With r²SCAN+rVV10, we obtain for C9H16DyNaO9 in P-1 a G-modulus of 8.0 GPa, a Young modulus of 20.1 GPa, a ν of 0.25, a calculated density of 2.26 g cm⁻³, a modulus of hydrostatic compression of 10.5 GPa and a universal anisotropy factor A_U of 3.7.

With r2SCAN meta-GGA, we obtain for Mo5Al22 in Fdd2 a G-modulus of 97.8 GPa, a Young modulus of 236 GPa, a ν of 0.21, a calculated density of 4.35 g cm⁻³, a modulus of hydrostatic compression of 132 GPa and a universal anisotropy factor A_U of 0.06.

With r2SCAN meta-GGA, we obtain for Sr5(BO3)3Br in C222_1 a G-modulus of 26.0 GPa, a Young modulus of 70.2 GPa, a ν of 0.35, a calculated density of 4.28 g cm⁻³, a modulus of hydrostatic compression of 75.4 GPa and a universal anisotropy factor A_U of 1.2.

Calculations on Hf2ZrInN in P4/mmm with r2SCAN meta-GGA yield a G-modulus of 59.9 GPa, a Young modulus of 159 GPa, a ν of 0.32, a calculated density of 10.7 g cm⁻³, a modulus of hydrostatic compression of 149 GPa and a universal anisotropy factor A_U of 0.89.